First-principles data

| Compound | System | Method | Remark | E_FS relative to neutral passivated site + hole at Si0.75Ge0.25 VBM [eV] |
|---|---|---|---|---|
| Si dangling orbital (•Si≡Ge2O) in the near-interface region of HfO2/SiO2 on (001)-oriented Si0.75Ge0.25 strained to the Si lattice | 0.4 Å into the Si0.75Ge0.25 from interface 4, the lower (001) face of Si0.75Ge0.25 against SiO2, total charge +1, reaction: Si-H → bare Si + H on a nearby anion | HISS | one path at one site in one model; the products have a lower arrangement; the same calculation in HSE06 missed its lab check | 2.35 |
| Si dangling bond (three Si back-bonds) near the interface of SiO2 on Si0.75Ge0.25(001) coherently strained to Si | 0.8 Å into the Si0.75Ge0.25 from interface 2, total charge +1, reaction: Si-H → bare Si + H on a nearby anion | HSE06 | one path at one site in one model; this method missed its lab check | 2.18 |